Calculated properties

WReTe2 [Cm] by r²SCAN+rVV10 → degree of current spin polarization (negative when minority-spin dominated) 0.0 %, RMS Fermi velocity vF,rms 4.09 10⁵ m/s, lowest Drude plasma frequency in any crystal direction 0.23 eV, bulk resistivity times mean free path, ρ0λ 71.0 10⁻¹⁶ Ω m², best-axis resistivity scaling figure of merit ρ0 × λ 24.2 10⁻¹⁶ Ω m², largest principal plasma frequency 2.99 eV
Sr3WO6 [R-3] by r²SCAN → net magnetization 0.00 μ_B/atom
Ca3MgSi2 [P2_1/m] by LAK → ρ_calc 2.22 g cm⁻³
CaNH [R3m] by GGA-PBEsol → calculated VBM–CBM gap 1.68 eV
LiRu2Rh2 [R3m] by r²SCAN → volume 13.6 Å³/atom
BiIrTe [P2_13] by r²SCAN → net magnetization 0.00 μ_B/atom
ZnSc2O4 [R3m] by r²SCAN → volume 12.3 Å³/atom
Tb2CuO4 [I4/mmm] by r²SCAN → formation energy per atom -2.98 eV/atom
NH4F [P6_3mc] by HSE06 → calculated VBM–CBM gap 7.84 eV
KLiSiF6 [P312] by r²SCAN+rVV10 → formation energy per atom -3.42 eV/atom
LaO2H [P2_13] by a learned potential, at 300 K with vibrations, on a structure that the potential relaxed and DFT didn't → mean atomic volume at T = 300 K from a machine-learned force field with lattice vibrations 13.23 Å³/atom
KAsO2 [Pbcm] by r²SCAN+rVV10 → ρ_calc 3.50 g cm⁻³, energy relative to the most stable decomposition products -53 meV atom⁻¹, E_coh per atom 4.13 eV/atom
Pd2BiSb [P-6m2] by r²SCAN → formation energy per atom -0.36 eV/atom
InGe4SeI2 [P-3m1] by r²SCAN+rVV10 → volume 28.9 Å³/atom
2H-PbI2 [P-3m1] by DD-RSH-CAM with spin-orbit coupling → calculated DD-RSH-CAM minimum direct gap minus fundamental gap 0.00 eV
Ag2PdCl4 [P4/mmm] by r²SCAN+rVV10 with independent particles and HSE06's gap, at 589 nm → Δn at 589 nm (for hν < direct Eg) 0.249, index of refraction at λ = 589 nm (if hν is below the direct bandgap) 2.15
YOsBeH6 [F-43m] by GGA-PBEsol → net magnetization 0.00 μ_B/atom
LiSn2 [P4/mmm], compare: mixture by LDA → volume V calculated within the local density approximation (LDA) 21.65 Å³/atom, energy of formation ΔEf (DFT-LDA) -0.261 eV/atom
LaYIrI [P-3m1] by phonons alone in PBEsol, at 300 K → electron mean free path λ (300 K) 12.0 nm
half-Heusler HfPtSn by G₀W₀@r²SCAN → minimum direct band gap Eg (G0W0 on r2SCAN) 2.36 eV, difference between the direct and fundamental band gaps (G0W0 from r2SCAN) 1.21 eV
NbCO4 [Cmm2] by GGA-PBE (remark: without LO-TO splitting) → top zone-centre optical mode 1659 cm⁻¹
chalcopyrite LiInTe2 by r²SCAN+rVV10 → conduction-band density of states effective mass 0.26 m_0, effective electron mass mn* in the direction of lowest mass 0.26 m_0, largest principal value of the conduction-band effective mass tensor 0.32 m_0, splitting between the lowest and next conduction bands at the conduction band minimum 0.75 eV, m*_DOS,h 0.87 m_0, lowest hole effective mass in any crystal direction 0.66 m_0
Li5Pt2 [Cmmm] by r²SCAN+rVV10 → net magnetization 0.00 μ_B/atom
BaGaSbO [Cmcm] by r²SCAN, averaged at 300 K → average effective mass of holes 0.58 m_0
BaSnH [P2_1/m], gap: G0W0, wavelength: 1064, thickness: 500 by an independent-particle absorption spectrum (r²SCAN, shifted to G0W0's gap) → calculated energy of the absorption threshold above the fundamental gap 0.52 eV, spread in the absorption edge across light polarizations 0.53 eV, linear absorption coefficient at a wavelength of 1064 nm 2.34 per μm, maximum theoretical power conversion efficiency (PCE) of a solar absorber layer 500 nm thick 10.4 %, refractive index at 1064 nm 3.94, Δn(1064 nm) 1.208
Hg6Nb6O19Se2 [I4_1/amd] by r²SCAN → calculated VBM–CBM gap 1.40 eV
half-Heusler NbCoSb [F-43m] by r²SCAN → net magnetization 0.33 μ_B/atom
Na4Ti11O24 [C2/m] by r²SCAN → high-frequency dielectric constant 4.82, lowest optic-mode frequency ω_opt,min 30 cm⁻¹, frequency of the highest optical mode at the Γ point (LO–TO splitting included) 1005 cm⁻¹, ν(Na) for oscillation in unison with its own images 127 cm⁻¹
LiNbO3-type ZnTiO3 [R3c] by HSE06 → formation energy per atom -2.50 eV/atom; vs measured: ZnTiO3 (R-3): formation enthalpy = -309.1 kcal/mol (298 K)
In4Sn [R-3m] by r²SCAN+rVV10 → planar-surface αs 9 %, localized surface plasmon resonance quality factor −ε1/ε2 at 633 nm 2.75, R(633 nm) 91 %, visible light transmission (VLT) at 10 nm film thickness 13 %, reflectance difference between polarizations at 633 nm 3 points, imaginary part of the interband dielectric function averaged over 800–2500 nm 94.3
SrB3C3 [Pm-3n] by GGA-PBEsol → average linear CTE at 300 K from full quasi-harmonic PBEsol calculations 6.3 ppm/°C, PBEsol percentage of the other modes' thermal expansion cancelled at 300 K by phonons that stiffen on expansion 0.0 %, thermal pressure coefficient (∂P/∂T)_V over 300–1000 K (PBEsol) 6.07 MPa/K
K3Na3Sb2 [P21/m] by r²SCAN+rVV10 → net magnetization 0.00 μ_B/atom